First-principles data

| Compound | Space group | Case | Method | Remark | Result | expt. |
|---|---|---|---|---|---|---|
| tetragonal CrMn2Al | P4/mmm | neutral Mn on the Cr site (Mn_Cr), 32-atom cell, chemical potentials of the pure elements | DFT (r2SCAN) | doubtful | defect formation energy 0.18 eV | - |
| (110) half-Heusler ZrRuSb surface | - | 15.5 Å thick | DFT (LDA) | - | work function Φ 4.22 eV | - |
| (001) tetragonal CrPd4 surface | I4/m | 5.8 Å thick | DFT (r2SCAN) | not the ground state | DOS within ~0.2 eV of E_F 1.160 states/eV per atom; spin polarisation near the Fermi level 64.58 %; largest atomic spin magnetic moment 3.725 Bohr magnetons | - |
| (11-20) hexagonal tantalum disilicide surface | - | 5.6 Å thick | DFT (r2SCAN) | - | work function Φ 4.17 eV | TaSi2 (P6222): work function 4.71 eV (298 K) |
| Sc2GeTe | R3m | (11-20) surface, 4.0 Å film | hybrid DFT (HSE06) | - | electron affinity (EA) 3.70 eV | - |
| hexagonal Ta2CN | P-6m2 | - | DFT (PBEsol) | - | DOS within ~0.4 eV of E_F 0.499 states/eV per atom | - |
| rhombohedral NaZr2AsTe2 | R-3m | - | r2SCAN+SOC | - | DOS within ~0.4 eV of E_F 0.297 states/eV per atom | - |
| (100) stannite CuZn2InS4 surface | - | 8.1 Å thick | hybrid DFT (HSE06) | - | electron affinity (EA) 3.31 eV | - |
| (010) orthorhombic LaCo2Zn5 surface | Immm | 3.6 Å thick | hybrid DFT (HSE06) | doubtful | DOS within ~0.2 eV of E_F 0.515 states/eV per atom | - |
| monoclinic SrCoTeO5 | C2/c | - | SevenNet-l3i5 (machine-learned potential) | - | lowest zone-center optical phonon frequency (negative if imaginary) 41.97 1/cm | - |
| monoclinic HfZr4Se10 | C2/m | - | rVV10 | doubtful: the gap is so narrow that the bands may be inverted | direction-averaged hole mass m_h (harmonic mean) 0.411 m₀ | - |
| SrCaSi4 | I-4m2 | (100) surface, 8.6 Å film | DFT (LDA) | doubtful: it includes the strain energy of another functional's geometry | γ_surf 0.98 J/m2 | - |